Computed values

## w-Al0.67Sc0.33N(0001) capacitor (Pt(111) electrodes, shorted, V = 0), N = 8 cation planes, ordered alloy, minority cation in zigzag chains, fcc Pt strained to the film, abrupt monodomain model, Ti monolayer substituted for the interfacial electrode plane at the top, polarization directed toward the bottom interface
LDA on r2SCAN+rVV10 geometries results
remark: not checked against measurements; an electrode reconstructed
out-of-plane electric field in the film (negative when opposite to the polarization): 8.5 MV/cm

## short-circuited LaNiO3(001)/ZrO2(001)/LaNiO3(001) capacitor with a polar Pca2_1 film and NiO2-terminated electrodes, 8 cation planes, electrodes of cubic perovskite LaNiO3 strained to the film lattice, abrupt interfaces and one polar domain, P referenced to centrosymmetric cubic fluorite
self-consistent HSE06 on r2SCAN+rVV10 geometries results
remark: not checked against measurements; the electrode is strained by up to 5.7%; an electrode reconstructed; sensitive to spin; carriers spilled into the film in r2SCAN+rVV10, so barriers and fields reflect a pinned band edge, not the interface; a hybrid is unreliable in the metal
out-of-plane electric field in the film (negative when opposite to the polarization): -1.5 MV/cm

## FE KNbO3 (tetragonal, P4mm, (001) orientation) between the Co-terminated faces of two CoAl(001) electrodes shorted together, 16 cation planes thick, ending in NbO2 below and KO above, CsCl-type CoAl strained to fit the film, abrupt single-domain model, polarized toward the top interface, reached by spontaneous reversal from the opposite polarity
PBEsol on r2SCAN+rVV10 geometries results
remark: not checked against measurements; sensitive to the k-mesh; carriers spilled into the film in r2SCAN+rVV10, so barriers and fields reflect a pinned band edge, not the interface
out-of-plane electric field in the film (negative when opposite to the polarization): -1.6 MV/cm

## short-circuited TiN(111)/Hf0.5Zr0.5O2(001)/TiN(111) capacitor with a polar Pca2_1 film and Ti-terminated electrodes, tFE = 8 cation layers, ordered cations, B1-TiN strained to the FE lattice, abrupt monodomain model, P vs. cubic fluorite
TASK on r2SCAN+rVV10 geometries results
remark: not checked against measurements; the film became distorted at an interface
out-of-plane electric field in the film (negative when opposite to the polarization): -3.7 MV/cm

## ferroelectric orthorhombic (Pca2_1) Hf0.5Zr0.5O2(001) sandwiched between RuAl(110) electrodes under short-circuit conditions, 8 cation planes thick, ordered alloy, CsCl-type RuAl strained to fit the film, abrupt single-domain model, polarization counted from cubic fluorite, with 1/2 O removed for each outermost cation at its top interface, polarized away from the top interface
r2SCAN+rVV10 results
remark: not checked against measurements
out-of-plane electric field in the film (negative when opposite to the polarization): 2.0 MV/cm

## shorted capacitor of monoclinic (P21/c) ZrO2 (001) between Ni(001) electrodes, thickness 8 cation planes, lattice fixed to that of the polar phase, twofold (a) axis along the long axis of the polar phase, fcc Ni electrodes matched to the film, abrupt single-domain
PBEsol on r2SCAN+rVV10 geometries results
remark: not checked against measurements
magnitude of the normal component of the electric field within the film: 0.0 MV/cm

## MFM capacitor at V = 0 (film: Pca21 Hf0.5Zr0.5O2 (111), both electrodes: Ru (0001)), 6 cation layers thick, ordered cation sublattice, hcp Ru matched to the film's in-plane cell, single-domain model with abrupt interfaces, polarization taken relative to cubic fluorite, W-substituted first electrode plane at the top interface, polarization pointing away from that interface
TASK on r2SCAN+rVV10 geometries results
remark: not checked against measurements
out-of-plane electric field in the film (negative when opposite to the polarization): 3.7 MV/cm

## a shorted capacitor of wurtzite GaN (0001) between V(110) electrodes, 8 cation planes thick, bcc V strained to fit the film, single domain
r2SCAN+rVV10 results
remark: not checked against measurements; an interface reacted; a band edge is near the Fermi level in r2SCAN+rVV10, so carriers may spill into the film
out-of-plane electric field in the film (negative when opposite to the polarization): 6.5 MV/cm

## MFM capacitor at V = 0 (film: Pca21 Hf0.5Zr0.5O2 (001), both electrodes: W (110)), monodomain layer 8 cation planes thick, ordered cation sublattice, abrupt junctions, bcc W strained to be commensurate with the layer, P measured from cubic fluorite, H-rich upper interface (1/2 extra per outermost cation), polarized toward it
PBEsol on r2SCAN+rVV10 geometries results
remark: not checked against measurements
out-of-plane electric field in the film (negative when opposite to the polarization): 1.7 MV/cm